DFT results

At the r2SCAN+rVV10 level, CeOBr [No. 129] shows a conduction-band effective mass of 2.00 m0. According to r²SCAN, Ba2NpTaO6 [C2/m] has a distance to the convex hull of 2 meV per atom, an E_coh of 6.65 eV atom⁻¹, a crystal density of 8.28 g/cc and a formation enthalpy with spin-orbit coupling of -3.287 eV atom⁻¹. According to r2SCAN+U, AlVF5 [No. 71] has a shear modulus of 44.5 GPa, an E of 118 GPa, a Poisson's coefficient ν of 0.32, a crystal density of 3.44 g/cc, a B of 109 GPa and a universal anisotropy index A^U of 8.9. According to r²SCAN, ordered Na0.5Li1.5Si3 [No. 62] has an E_form of -0.15 eV atom⁻¹.